Simulation summary

r2SCAN run on SrNi5B2 (Immm) finished: Ni–B nearest-neighbor distance = 1.99 Å, Sr–Ni nearest-neighbor distance = 2.98 Å